[GGA-PBEsol] NaBaNiGa in No. 63: D_calc = 4.11 g/cm3, Fermi-level density of states = 0.68 per eV per atom
[r²SCAN] ZrSnO₃ in No. 167: D_calc = 6.18 g/cm3, cohesive energy = 6.03 eV per atom
[LDA] LiAlI4 in I-4: D_calc = 4.25 g/cm3
[r2SCAN+rVV10] In₂HfCl₆ in No. 225: D_calc = 4.26 g/cm3, energy relative to competing phases = -52 meV atom⁻¹, cohesive energy = 3.91 eV per atom
[r²SCAN] IrPt₃Al₃Si in No. 146, non-spin-polarized: D_calc = 12.94 g/cm3, cohesive energy = 5.89 eV per atom, Fermi-level density of states = 0.097 per eV per atom
[r²SCAN] VGaAl2 in I-4m2: D_calc = 5.08 g/cm3, cohesive energy = 3.98 eV per atom, Fermi-level density of states = 0.167 per eV per atom
[r²SCAN] Sr₃Mg₃CuHg₂ in No. 189: D_calc = 5.24 g/cm3, energy relative to competing phases = 32 meV atom⁻¹, cohesive energy = 2.00 eV per atom, Fermi-level density of states = 0.76 per eV per atom
[r2SCAN+rVV10] Al₂SnI₂ in No. 119: D_calc = 4.05 g/cm3, cohesive energy = 3.03 eV per atom
[r2SCAN+D4] La2CI2 in P-3m1: D_calc = 5.63 g/cm3, energy relative to competing phases = 168 meV atom⁻¹
[r²SCAN] stibiocolumbite (NbSbO₄): D_calc = 5.66 g/cm3, energy relative to competing phases = -32 meV atom⁻¹, cohesive energy = 5.69 eV per atom; vs observed: density = 5.68 g/cm³ (stibiocolumbite)
[r²SCAN] YAlGe in No. 63: D_calc = 5.15 g/cm3, energy relative to competing phases = -27 meV atom⁻¹, cohesive energy = 4.59 eV per atom, Fermi-level density of states = 0.26 per eV per atom
[r²SCAN] Li₂Mg₄Hf₉N₁₄ in No. 164: D_calc = 9.89 g/cm3, energy relative to competing phases = 34 meV atom⁻¹, cohesive energy = 6.30 eV per atom, Fermi-level density of states = 0.10 per eV per atom
[r²SCAN] NaMgSb in No. 129: D_calc = 3.41 g/cm3, energy relative to competing phases = -118 meV atom⁻¹, cohesive energy = 2.44 eV per atom
[r2SCAN+rVV10] ordered K₁.₅Na₀.₅AuAs in No. 12: D_calc = 5.03 g/cm3, energy relative to competing phases = 30 meV atom⁻¹, cohesive energy = 2.77 eV per atom
[r2SCAN+rVV10] B-vanadia: D_calc = 4.29 g/cm3, energy relative to competing phases = 19 meV atom⁻¹, cohesive energy = 5.93 eV per atom; vs observed: V2O5 (Pmmn): density = 3.357 g/cm³, cohesive energy = 5.68 eV per atom (atomization enthalpy at 298 K, from measured heats, thermochemical cycle)
[r²SCAN] ScZrN in No. 109: D_calc = 5.14 g/cm3, cohesive energy = 6.21 eV per atom, Fermi-level density of states = 0.518 per eV per atom
[r²SCAN] NaAgSb in P4/nmm: D_calc = 5.65 g/cm3, energy relative to competing phases = 36 meV atom⁻¹, cohesive energy = 2.43 eV per atom, Fermi-level density of states = 0.40 per eV per atom
[r2SCAN+rVV10] Y₃C in No. 12: D_calc = 4.49 g/cm3, energy relative to competing phases = 54 meV atom⁻¹, cohesive energy = 5.45 eV per atom, Fermi-level density of states = 0.75 per eV per atom
[vdW-DF3-opt2] ThTe₂I₂ in No. 2: D_calc = 6.22 g/cm3, energy relative to competing phases = 9 meV atom⁻¹
[r²SCAN] MgPt₂Be in No. 123: D_calc = 13.07 g/cm3, energy relative to competing phases = 14 meV atom⁻¹, Fermi-level density of states = 0.21 per eV per atom
[r2SCAN+rVV10] beryllium diphosphate in No. 5: D_calc = 2.49 g/cm3, cohesive energy = 5.82 eV per atom
[r²SCAN] BaAu2H4 in P6/mmm: D_calc = 8.36 g/cm3, energy relative to competing phases = 18 meV atom⁻¹, cohesive energy = 2.94 eV per atom, Fermi-level density of states = 0.09 per eV per atom
[r²SCAN] Sr(ClO₂)(IO₃) in No. 8: D_calc = 3.93 g/cm3, energy relative to competing phases = 198 meV atom⁻¹, cohesive energy = 3.30 eV per atom
[r2SCAN+rVV10] cesium tetrafluoridobromate(III) in No. 71: D_calc = 4.27 g/cm3, energy relative to competing phases = -74 meV atom⁻¹, cohesive energy = 2.77 eV per atom